Computed values

Calculations on a substitutional F dopant (F_C) in diamond (C) (charge -1, spin 1, about C3v symmetry, nucleus: C with 4 C at 1.54 to 1.56 Å, 2.56 Å from the atom with the most spin, mean of 6 alike) with HSE06 hybrid DFT yield a ¹³C hyperfine tensor eigenvalue with the smallest absolute value of 3.41 MHz, a ¹³C hyperfine tensor eigenvalue with the second-largest absolute value of 3.63 MHz, a largest-magnitude principal value of the ¹³C hyperfine tensor of 5.47 MHz and a core-polarization correction to the ¹³C Fermi-contact hyperfine coupling of -0.40 MHz.
Calculations on In on Si's site in 4H-SiC (P63mc) (4H polytype, charge 0, spin 1/2, on the hexagonal site of Si, about C1 symmetry, nucleus: C with 4 Si at 1.89 to 1.90 Å, 2.89 Å from the atom with the most spin) with HSE06 hybrid DFT yield a ¹³C hyperfine tensor eigenvalue with the smallest absolute value of -0.32 MHz, a ¹³C hyperfine tensor eigenvalue with the second-largest absolute value of -0.45 MHz, a largest-magnitude principal value of the ¹³C hyperfine tensor of 34.0 MHz and a core-polarization correction to the ¹³C Fermi-contact hyperfine coupling of -13.1 MHz.